{"formula": "ordered BeBr1.5I0.5", "sg": "#1", "xc": "HSE06+BSE", "E_b^exc of the direct-exciton ground state [eV]": 1.474, "589 nm refractive index with excitonic contributions included": 1.945}
{"formula": "InNbO4", "sg": "#216", "xc": "G0W0+BSE", "E_b^exc of the direct-exciton ground state [eV]": 1.804, "E_X (lowest bright state) [eV]": 5.419, "589 nm refractive index with excitonic contributions included": 1.611}
{"formula": "CaF6Rb2Zn", "sg": "#225", "xc": "HSE06+BSE", "E_b^exc of the direct-exciton ground state [eV]": 2.215, "589 nm refractive index with excitonic contributions included": 1.542}
{"formula": "BaAg2TiF8", "sg": "P2/m", "case": "at 8 GPa", "xc": "HSE06+BSE", "E_b^exc of the direct-exciton ground state [eV]": 1.297, "E_X (lowest bright state) [eV]": 2.334}
{"formula": "GeO2", "sg": "#40", "observed": "GeO2 (amorphous): refractive index 1.6", "xc": "HSE06+BSE", "E_b^exc of the direct-exciton ground state [eV]": 1.205, "E_X (lowest bright state) [eV]": 4.656, "589 nm refractive index with excitonic contributions included": 1.700}
{"formula": "wolframite-type O4ScTa", "xc": "HSE06+BSE", "E_b^exc of the direct-exciton ground state [eV]": 0.678, "E_X (lowest bright state) [eV]": 5.268, "589 nm refractive index with excitonic contributions included": 2.266}
{"formula": "r-BN", "sg": "R3m", "case": "at 1.5 GPa", "observed": "BN (hexagonal, P63/mmc) at ambient pressure: exciton binding energy 130 meV, or 0.13 eV; BN (zincblende, F-43m) at ambient pressure: refractive index 2.117 (visible range)", "xc": "HSE06+BSE", "E_b^exc of the direct-exciton ground state [eV]": 0.793, "E_X (lowest bright state) [eV]": 5.240, "589 nm refractive index with excitonic contributions included": 2.229}
{"formula": "BiO4Ta", "sg": "#30", "xc": "HSE06+BSE", "E_b^exc of the direct-exciton ground state [eV]": 0.345, "E_X (lowest bright state) [eV]": 4.197, "589 nm refractive index with excitonic contributions included": 2.576}